cubic Ga7AlAs8 [No. 216], substitutional Pt on the Ga site (PtGa), atomically ordered alloy, substitution at the 4a Wyckoff site, 4 neighbouring As atoms, average site–As distance 2.46 Å | r2SCAN with HSE06 band edges (remark: a charge may not be stable; a further charge may be stable) | lower limit of the stable charge states -2 e
cubic Al8SbAs7 [No. 216], substitutional Ir on the Al site (IrAl), ordered alloy, 16e, local environment 3As+1Sb, average bond 2.49 Å | DD-RSH-CAM | lower limit of the stable charge states -1 e
cubic Mg3CdTe4 [No. 215], substitutional Ru on the Cd site (RuCd), ordered phase of the alloy | HSE06 hybrid DFT | lower limit of the stable charge states -1 e
InAl7N8 [Cm], Sb on Al's site, an ordered alloy, on the 2a site with 4 N neighbours at a mean 1.91 Å | HSE06 hybrid DFT (remark: a charge may not be stable) | lower limit of the stable charge states -1 e
ZrSiO4 [I41/amd], vanadium (V, which isn't a vacancy) on Zr's site | DD-RSH-CAM (remark: the carriers may be the host's own; a charge may not be stable; this method missed its lab check) | lower limit of the stable charge states -3 e
tetragonal HfSiO4 [No. 141], substitutional Ta on the Si site (TaSi) | HSE06 hybrid DFT (remark: a charge may not be stable; a further charge may be stable; the carriers may be the host's own; this method missed its lab check) | lower limit of the stable charge states -5 e
baddeleyite (ZrO2), substitutional Se on the O site (SeO), 4e site, 3 Zr + 1 O neighbors, mean distance 2.21 Å | HSE06 hybrid DFT (remark: a further charge may be stable; a charge may not be stable) | lower limit of the stable charge states -2 e
cubic Al4Sb3As [No. 215], O interstitial defect (O(i)), ordered phase of the alloy | HSE06 hybrid DFT (remark: a lower state may be missing; a further charge may be stable; this method missed its lab check) | lower limit of the stable charge states -2 e
cubic Zn4SeS3 [No. 215], substitutional As on the Zn site (AsZn), ordered phase of the alloy | r2SCAN with HSE06 band edges | lower limit of the stable charge states -1 e
rhombohedral Bi2Te3, substitutional In on the Bi site (InBi) | HSE06 hybrid DFT (remark: a further charge may be stable; a charge may not be stable; this method missed its lab check) | lower limit of the stable charge states -2 e
monoclinic GaAl7N8 [No. 8], substitutional Pd on the Ga site (PdGa), ordered phase of the alloy | HSE06 hybrid DFT | lower limit of the stable charge states -3 e
anosovite-type Ta3N5, substitutional Pd on the Ta site (PdTa), Wyckoff 4c, CN = 6 (N), d_avg = 2.08 Å | HSE06 hybrid DFT (remark: a lower state may be missing; a further charge may be stable) | lower limit of the stable charge states -3 e
B-Nb2O5 [No. 15], substitutional Co on the Nb site (CoNb) | r2SCAN with HSE06 band edges (remark: a further charge may be stable; this method missed its lab check) | lower limit of the stable charge states -3 e
tetragonal PbTiO3 [No. 99], substitutional Rh on the Ti site (RhTi) | HSE06 hybrid DFT (remark: a charge may not be stable; a lower state may be missing) | lower limit of the stable charge states -3 e
rutile GeO2, Au interstitial defect (Au(i)) | r2SCAN with HSE06 band edges (remark: a lower state may be missing) | lower limit of the stable charge states 0.00 e
clausthalite (PbSe), Cl interstitial defect (Cl(i)) | DD-RSH-CAM (remark: a lower state may be missing; this method missed its lab check) | lower limit of the stable charge states -1 e